First-principles data

## bare (111)-oriented copper surface, ordered monolayer of the thiol C11H22S (R-SH → RS* + ½ H2, R = undec-10-enyl), 3.64 molecules/nm², 1 per cell
BEEF-vdW on rev-vdW-DF2 geometries results
remark: not checked against measurements
bare-substrate work function: 4.99 eV

## bare Mo(110), ordered monolayer of the carboxylic acid C12H24O2 (R-COOH → RCOO* + ½ H2, R = undecyl), 4.77 molecules per nm², 1 per cell
rev-vdW-DF2 results
remark: not checked against measurements
bare-substrate work function: 4.83 eV

## bare (111)-oriented silver surface, ordered monolayer of the thiol C2H6S (R-SH → RS* + ½ H2, R = ethyl), 3.97 molecules/nm², 2 per cell
BEEF-vdW on rev-vdW-DF2 geometries results
remark: not checked against measurements
bare-substrate work function: 4.67 eV

## bare (111)-oriented gold surface, ordered monolayer of the thiol C11H25NS (R-SH → RS* + ½ H2, R = 11-aminoundecyl), 4.58 molecules/nm², 1 per cell
optB88-vdW on rev-vdW-DF2 geometries results
remark: not checked against measurements; noisy by about 0.05 eV; without the herringbone reconstruction
bare-substrate work function: 5.46 eV

## bare (110)-oriented tungsten surface, ordered monolayer of the alcohol C12H26O (R-OH → RO* + ½ H2, R = dodecyl), 4.04 molecules/nm², 2 per cell
optB88-vdW on rev-vdW-DF2 geometries results
remark: not checked against measurements; noisy by about 0.05 eV
bare-substrate work function: 5.06 eV

## bare (110)-oriented tantalum surface, ordered monolayer of the carboxylic acid C5H10O2 (R-COOH → RCOO* + ½ H2, R = butyl), 3.72 molecules/nm², 2 per cell
rev-vdW-DF2 results
remark: not checked against measurements
bare-substrate work function: 4.99 eV

## clean TiN(100), ordered monolayer of the phosphonic acid C2H7O3P (R-PO(OH)2 → RPO3H* + ½ H2, R = ethyl), 3.74 molecules/nm², 1 per cell
optB88-vdW on rev-vdW-DF2 geometries results
remark: not checked against measurements; noisy by about 0.05 eV
bare-substrate work function: 3.20 eV